Tl3TiBr6 (P21/c)
functional: r2SCAN+U+rVV10
avg. Bader charge (Tl): 0.70 e
avg. Bader charge (Ti): 1.81 e
avg. Bader charge (Br): -0.65 e

CaLaCrSnO6 (Pc)
functional: r2SCAN+U
avg. Bader charge (Ca): 1.61 e
avg. Bader charge (La): 2.15 e
avg. Bader charge (Cr): 1.89 e
avg. Bader charge (Sn): 2.55 e
avg. Bader charge (O): -1.37 e

ScCo5Ga7 (Imm2)
functional: r2SCAN
avg. Bader charge (Sc): 1.56 e
avg. Bader charge (Co): -0.30 e
avg. Bader charge (Ga): -0.01 e

Hf4NiIr (I422)
functional: r2SCAN
avg. Bader charge (Hf): 1.00 e
avg. Bader charge (Ni): -1.49 e
avg. Bader charge (Ir): -2.52 e

LiCa3OsO6 (R-3c)
functional: r2SCAN
avg. Bader charge (Li): 0.90 e
avg. Bader charge (Ca): 1.58 e
avg. Bader charge (Os): 2.23 e
avg. Bader charge (O): -1.31 e

Ca12P6N (R-3)
functional: r2SCAN+rVV10
avg. Bader charge (Ca): 1.35 e
avg. Bader charge (P): -2.33 e
avg. Bader charge (N): -2.17 e

ZrCu4Ag (F-43m)
functional: r2SCAN
avg. Bader charge (Zr): 1.67 e
avg. Bader charge (Cu): -0.31 e
avg. Bader charge (Ag): -0.42 e

Sc6Mg2N (Fm-3m)
functional: r2SCAN
avg. Bader charge (Sc): 0.85 e
avg. Bader charge (N): -2.25 e

Ti3B2 (P4/mbm)
functional: r2SCAN
avg. Bader charge (Ti): 1.08 e
avg. Bader charge (B): -1.62 e

Ag6TeF12 (R-3)
functional: r2SCAN
avg. Bader charge (Ag): 0.96 e
avg. Bader charge (Te): 2.80 e
avg. Bader charge (F): -0.71 e

La8CoNiRu2 (P2/m)
functional: r2SCAN
avg. Bader charge (La): 0.93 e
avg. Bader charge (Co): -1.75 e
avg. Bader charge (Ni): -1.69 e
avg. Bader charge (Ru): -1.98 e

Fr4HgBi2 (R-3m)
functional: r2SCAN+rVV10
avg. Bader charge (Fr): 0.67 e
avg. Bader charge (Hg): -0.47 e
avg. Bader charge (Bi): -1.10 e

ordered NaIn0.5Al0.5S2 (I-4)
functional: r2SCAN+rVV10
avg. Bader charge (Na): 0.86 e
avg. Bader charge (In): 1.35 e
avg. Bader charge (Al): 2.35 e
avg. Bader charge (S): -1.36 e

ScPu2Br6 (C2/m)
functional: r2SCAN+rVV10
avg. Bader charge (Sc): 1.68 e
avg. Bader charge (Pu): 1.31 e
avg. Bader charge (Br): -0.72 e

Ba2Zn17 (R-3m)
functional: r2SCAN
avg. Bader charge (Ba): 1.11 e
avg. Bader charge (Zn): -0.13 e

Sc4AgInAl2 (R-3m)
functional: r2SCAN
avg. Bader charge (Sc): 1.39 e
avg. Bader charge (Ag): -1.50 e
avg. Bader charge (In): -1.42 e
avg. Bader charge (Al): -1.32 e

LuFe2 (P63/mmc)
functional: r2SCAN
avg. Bader charge (Lu): 1.35 e
avg. Bader charge (Fe): -0.67 e

Cr8Mn (I4/mmm)
functional: r2SCAN
avg. Bader charge (Cr): 0.02 e
avg. Bader charge (Mn): -0.13 e

Sc5HfCu6 (Cmmm)
functional: r2SCAN
avg. Bader charge (Sc): 1.50 e
avg. Bader charge (Hf): 1.34 e
avg. Bader charge (Cu): -1.47 e

LaYAuZn (F-43m)
functional: r2SCAN
avg. Bader charge (La): 1.35 e
avg. Bader charge (Y): 1.61 e
avg. Bader charge (Au): -1.87 e
avg. Bader charge (Zn): -1.09 e

La2Rh3Sn5 (Ibam)
functional: r2SCAN
avg. Bader charge (La): 1.51 e
avg. Bader charge (Rh): -1.00 e
avg. Bader charge (Sn): 0.00 e

Mg2Ga6Al (Amm2)
functional: r2SCAN
avg. Bader charge (Mg): 1.52 e
avg. Bader charge (Ga): -0.57 e
avg. Bader charge (Al): 0.39 e

LaPtIn3 (I4mm)
functional: r2SCAN
avg. Bader charge (La): 1.59 e
avg. Bader charge (Pt): -1.50 e
avg. Bader charge (In): -0.03 e

Li5NpO6 (C2/m)
functional: r2SCAN
avg. Bader charge (Li): 0.90 e
avg. Bader charge (Np): 2.84 e
avg. Bader charge (O): -1.22 e

Ba3Sr2As3 (P63/mcm)
functional: r2SCAN+rVV10
avg. Bader charge (Ba): 1.12 e
avg. Bader charge (Sr): 1.37 e
avg. Bader charge (As): -1.93 e

Sc3In2 (R-3m)
functional: r2SCAN
avg. Bader charge (Sc): 1.26 e
avg. Bader charge (In): -1.89 e

Pd8SiSb2 (C2/m)
functional: r2SCAN
avg. Bader charge (Pd): -0.27 e
avg. Bader charge (Si): 0.97 e
avg. Bader charge (Sb): 0.59 e

InPu2F8 (Cm)
functional: r2SCAN+U
avg. Bader charge (In): 0.97 e
avg. Bader charge (Pu): 2.62 e
avg. Bader charge (F): -0.78 e

Ba2Ag4ZnIn3 (P-4m2)
functional: r2SCAN
avg. Bader charge (Ba): 1.29 e
avg. Bader charge (Ag): -0.63 e
avg. Bader charge (Zn): -0.01 e
avg. Bader charge (In): -0.01 e

V5W4Fe (P4/mmm)
functional: r2SCAN
avg. Bader charge (V): 0.75 e
avg. Bader charge (W): -0.75 e
avg. Bader charge (Fe): -0.72 e

Fr2RbTlBr6 (Fm-3m)
functional: r2SCAN+rVV10
avg. Bader charge (Fr): 0.89 e
avg. Bader charge (Rb): 0.82 e
avg. Bader charge (Tl): 1.19 e
avg. Bader charge (Br): -0.63 e

Hf3WAl8 (R3m)
functional: r2SCAN
avg. Bader charge (Hf): 0.99 e
avg. Bader charge (W): -0.97 e
avg. Bader charge (Al): -0.25 e